DFT results

TiNa2O3 (C2/c, monoclinic) was studied in r²SCAN, where its average Bader charge of Na equals 0.87 e, its average Bader charge of Ti equals 2.24 e and its average Bader charge of O equals -1.33 e.
In5P3S3 (Pmm2, orthorhombic) was studied in r2SCAN+rVV10, where its mean Bader atomic volume of indium equals 20.4 Å3, its mean Bader atomic volume of phosphorus equals 29.2 Å3 and its mean Bader atomic volume of sulfur equals 33.0 Å3.
Within r2SCAN+U shifted to the HSE06 gap, FeBaF5 (C2/c, monoclinic) is found to have a refractive index at 589 nm at 6° to the c axis of 1.55, a refractive index (589 nm, nearly ⊥ bc plane) of 1.56 and a real part of the refractive index for E ∥ b at 589 nm of 1.57.
Within r²SCAN, ordered Ba0.5Ca0.5Mg5 (Pmmm, orthorhombic) is found to have a ħω_p of 4.28 eV, a root-mean-square Fermi velocity of 5.80 ×10⁵ m/s, a product of electrical resistivity ρ and carrier mean free path λ of 17.3 ×10⁻¹⁶ Ω m², an ωp,min of 3.82 eV, a ħω_p (max) of 4.95 eV and a resistivity–mean free path product along the best axis of 13.9 ×10⁻¹⁶ Ω m².